[PET-OMat-S (machine-learned potential)] Ru3NiAl4 intermetallic (space group I4/mmm), Fe_Ni, 1/4 substitution: energy of substitution = 0.95 eV
[OFR2] YZnIn6 intermetallic (space group P4/mmm), Sn_In (site 1 of 2), 1/24 substitution (remark: doubtful: it includes the strain energy of another functional's geometry): energy of substitution = 0.02 eV
[DFT (r2SCAN)] La5Co2Sn (space group Fmmm), Ru substituting for Co, 1 in 8 (remark: doubtful: it includes the strain energy of another functional's geometry): energy of substitution = -0.94 eV
[hybrid DFT (HSE06)] Hf4PdCu intermetallic (space group Cmmm), Zn_Cu, 1/6 substitution (remark: doubtful: it includes the strain energy of another functional's geometry): energy of substitution = -0.23 eV
[r2SCAN+D3(BJ)] Cd2Zn4S3Se3 (space group Pm), Cl substituting for Se (site 2 of 3), 1 in 6: energy of substitution = 0.93 eV
[SevenNet-0 (machine-learned potential)] yttrium iridium rhodium boride (Y2Ir4RhB4) (space group Fmmm), Ni_Ir (site 1 of 2), 1/12 substitution: energy of substitution = 0.23 eV
[r2SCAN+SOC] fluorite-type PtSn2, In_Pt, 1/8 substitution (remark: doubtful): energy of substitution = 2.60 eV
[hybrid DFT (HSE06)] Cu3AsS4 (space group Pmn21), P substituting for S (site 2 of 3), 1 in 16 (remark: doubtful: it includes the strain energy of another functional's geometry): energy of substitution = 1.52 eV